Calculated properties

Formula & Symmetry & System & Theory & Result \\
\hline
orthorhombic BaZnIn & Pnma, orthorhombic & - & DFT-r2SCAN & ρ 6.06 g/cm^3; energy relative to the most stable decomposition products 45 meV/atom; energy of cohesion 2.39 eV atom⁻¹; electronic density of states at the Fermi level N(E$_F$) 0.77 per eV per atom \\
tetragonal Hf$_4$AlP & P4/mcc, tetragonal & (102) surface plane & DFT-r2SCAN & surface energy per unit area 2.21 J/m2 \\